Compound, System, Theory, Remark, Defect transition level (0/-1) above EV of Si0.5Ge0.5 [eV], (0/-1) charge transition level below the CBM of Si0.5Ge0.5 [eV], 0/-1 CTL referenced to the VBM of amorphous SiO2 [eV], "Thermodynamic transition level (0/-1), energy below the conduction band minimum of amorphous SiO2 [eV]", Defect transition level (0/-2) above EV of Si0.5Ge0.5 [eV], (0/-2) charge transition level below the CBM of Si0.5Ge0.5 [eV]
interstitial O near the interface of SiO2 on Si0.5Ge0.5(001) strained to Si, "1.7 Å from interface 1 inside Si0.5Ge0.5, charge-dependent bonding: 2 Si at 0, 3 Si at -2", HSE06, one site in one model; one charge is only metastable; its depth differs with its charge; this method missed its lab check, 4.34, -3.60, 8.33, -0.86, 2.42, -1.69